Formula  Space group  Theory  Remark  Calculated Eg [eV]  expt.
UHf4N6  Cmcm  r2SCAN meta-GGA  -  0.00  -
stannite Ag2ZnGeS4  -  HSE06 hybrid DFT  -  1.75  band gap 2.5 eV (tetragonal)
beta-NaGaO2  -  HSE06 hybrid DFT  -  4.65  -
MgCo16Ru47  No. 8  r2SCAN meta-GGA  -  0.00  -
MgZrO3  No. 148  QSGW  -  8.34  -
Hf3Ir5B2  P4/mbm  DFT (PBEsol)  -  0.00  -
PbSnS2  No. 26  r2SCAN+rVV10  -  0.99  PbSnS2 (Pnma): optical gap 1.05 eV
RbErTe2  No. 166  DD-r2SCANH  4f levels left out  2.46  -